First-principles data

LuScSe2O6F2 (space group Pm)
functional: SevenNet-l3i5 (machine-learned potential)
remark: doubtful: the cell and its end members may not have kept one structure
energy of mixing from ScSeO3F and LuSeO3F in the P21/m structure: 6.462 meV/atom